Calculated properties

## surface reaction CH2N* → HCN* + H* on CsCl-type RuSi (110), Ru/Si-terminated, carrying 14.4 Si per nm² beforehand, slab cell with a surface area of 0.97 nm²
harmonic transition-state theory on r2SCAN+rVV10//rev-vdW-DF2 results
remark: the same calculation in rev-vdW-DF2 missed its lab check on clean surfaces' barriers; the surface itself rearranges
log10 of the backward rate constant in site⁻¹ s⁻¹ at 300 °C and unit coverages: 3.5

## conversion of adsorbed CHC(O)CCHO and adsorbed oxygen into adsorbed CC(O)CCHO and adsorbed OH on Ir(100)
harmonic transition-state theory on r2SCAN+rVV10//rev-vdW-DF2 results
remark: the same calculation in rev-vdW-DF2 missed its lab check on barriers
log10 of the backward rate constant in site⁻¹ s⁻¹ at 300 °C and unit coverages: 8.9

## Si2H6* → 2 SiH3* at the Co/Si-terminated CoSi(100) surface covered beforehand by 3.4 CO per square nanometre, slab cell with a surface area of 1.17 nm²
harmonic transition-state theory on r2SCAN+rVV10//rev-vdW-DF2 results
remark: the same calculation in rev-vdW-DF2 missed its lab check on clean surfaces' barriers; the slab's lower magnetic state isn't used
log10 of the backward rate constant in site⁻¹ s⁻¹ at 300 °C and unit coverages: 2.9
log10 of the reactive sticking coefficient at 300 °C, neglecting site blocking by the layer: 0.0

## H loss from adsorbed SiH3Cl to give SiH2Cl* and H* on the Ni/Si termination of NiSi(111) after preadsorption of 8.6 CO/nm², slab cell with a surface area of 1.16 nm²
harmonic transition-state theory on rev-vdW-DF2 results
remark: this method missed its lab check on clean surfaces' barriers; the surface itself rearranges; the layer rearranges into a higher form than its reference, and a lower one may exist
log10 of the backward rate constant in site⁻¹ s⁻¹ at 300 °C and unit coverages: 1.6

## bimolecular surface reaction of Al(CH3)3 and WBr5 adsorbates to Al(CH3)3Br and WBr4 adsorbates on the (110) face of tungsten
harmonic transition-state theory on optB88-vdW//rev-vdW-DF2 results
remark: the same calculation in rev-vdW-DF2 missed its lab check on barriers; a bond is so stretched that an adsorbate may be little more than its pieces; only an estimate, as no saddle converged
log10 of the backward rate constant in site⁻¹ s⁻¹ at 300 °C and unit coverages: 2.5

## bond scission in SiI3CH3* yielding SiI2CH3* + I* on Si-terminated HfSi(210) (axes chosen so that b < c < a)
harmonic transition-state theory on r2SCAN+rVV10//rev-vdW-DF2 results
remark: the same calculation in rev-vdW-DF2 missed its lab check on barriers; it probably has a faster way to split; no saddle was found on the path
log10 of the backward rate constant in site⁻¹ s⁻¹ at 300 °C and unit coverages: 4.5
log10 of the probability of reaction per surface impingement from the gas at 300 °C: 0.0

## elementary step HCl* → Cl* + H* on the Al-terminated RuAl(100) surface bearing 5.6 pre-adsorbed Cl per nm², slab cell with a surface area of 1.07 nm²
harmonic transition-state theory on rev-vdW-DF2 results
remark: this method missed its lab check on clean surfaces' barriers; the search may have missed a lower arrangement of the layer
log10 of the backward rate constant in site⁻¹ s⁻¹ at 300 °C and unit coverages: 0.9

## reaction CH3CH2I* → CH2CH2I* + H* on Ru(0001) precovered with 2.9 TMM per nm², 1.02 nm² cell, tmm: trimethylenemethane
harmonic transition-state theory on r2SCAN+rVV10//rev-vdW-DF2 results
remark: the same calculation in rev-vdW-DF2 missed its lab check on clean surfaces' barriers; an adsorbed state may be short-lived; further bonds break past the saddle
log10 of the backward rate constant in site⁻¹ s⁻¹ at 300 °C and unit coverages: 9.7

## SiH3Cl* → SiH2Cl* + H* step on Si-terminated Mo3Si(110) at a PF3 precoverage of 3.7 nm⁻², slab cell with a surface area of 1.35 nm²
harmonic transition-state theory on RPBE//rev-vdW-DF2 results
remark: the layer rearranges into a higher form than its reference, and a lower one may exist
log10 of the backward rate constant in site⁻¹ s⁻¹ at 300 °C and unit coverages: 9.3
log10 of the reactive sticking coefficient at 300 °C, neglecting site blocking by the layer: -7.9